First-principles data

compound & theory & remark & thermodynamic energy threshold E_thr at 0 K [eV] \\
\hline
the gas-phase ion-pair formation e⁻ + ReO(NMe2) → ReO⁻ + NMe2⁺ + e⁻ & CCSD(T)//ωB97X-D3(BJ) & not checked against measurements; some of this molecule's thresholds have a large triples correction; a ground state's spin is unsure; the ion is taken intact, though it has a lower isomer & 11.30 \\